Ba₃SrO₄ in Amm2, no. 38 / rSCAN / calculated band gap 2.00 eV
CdPt₄Zn₃ in I4/mmm, no. 139 / r2SCAN / calculated band gap 0.00 eV
Cu4Zn2SiGeSe6Te2 in Pm, +5.4% shear strain between [010] and [100] / HSE06 / calculated band gap 0.87 eV
6H-carborundum in P6₃mc, no. 186, P63mc configuration 1 prior to optimization / PBEsol / calculated band gap 1.91 eV [measured: band gap 2.9 eV (6H, 298 K)]
B-ditantalum pentoxide in C2/c, no. 15 / evGW@r²SCAN / calculated band gap 5.28 eV [measured: Ta2O5 (phase not stated): band gap 4.0 eV]
K₂SrMnV₂O₈ in P3̄m1, no. 164 / HSE06 / calculated band gap 4.31 eV
Zr₄Pt₄SnGeSi₂ in Pm, no. 6, uniaxial [001] strain of +1.2% / evGW@r²SCAN / calculated band gap 1.52 eV
GaAlPAs in Pmm2, no. 25 / DD-RSH-CAM / calculated band gap 1.88 eV
In₅Zn in Pmma, no. 51 / SCAN / calculated band gap 0.00 eV
spinel cadmium aluminum oxide, 4 GPa / MN12-SX / calculated band gap 4.70 eV
V₅MnSi₂ in P4̄m2, no. 115, uniaxial [001] strain of +1.5% / r2SCAN / calculated band gap 0.00 eV
Co₂MnNi₆ in C2/m, no. 12 / PBEsol+DMFT / calculated band gap 0.00 eV
dipalladium silicide in P6₃/mmc, no. 194, 5 GPa / PBEsol / calculated band gap 0.00 eV [measured: Pd2Si (P-62m) at ambient pressure: band gap 0 eV (a metal, no gap)]
La₄SbP₂Se in P2/m, no. 10, lattice fixed to that of La₄AsP₂Se / HSE06 / calculated band gap 0.00 eV
Zn2SnAs3 in Cm / PBEsol (remark: doubtful: it relaxed to a cell whose proportions differ from the given one's by over 8%) / calculated band gap 0.00 eV
SnPdTe3Se in P3m1 / PBEsol+DMFT / calculated band gap 0.00 eV
IrHgSe4 in P2/m, on the lattice of IrHgS4 / PBEsol / calculated band gap 0.00 eV
TiNb₄C₄ in I4/m, no. 87, uniaxial [110] strain of +1% / r2SCAN / calculated band gap 0.00 eV
CaAs₂O₄ in I4/mmm, no. 139 / HSE06 / calculated band gap 2.08 eV
SrPdNiGa₅ in Imm2, no. 44 / MGGAC / calculated band gap 0.00 eV
Ba₂Mg₄GaSn₃ in P4̄m2, no. 115 / PBEsol / calculated band gap 0.00 eV
Ba₃LiMg₄ in P4/mmm, no. 123 / HSE12s / calculated band gap 0.00 eV
Y2TaN3O in Immm, at 5 GPa / HSE06 / calculated band gap 1.16 eV
LiNaBi2Te4 in Cmmm / HSE06 / calculated band gap 0.00 eV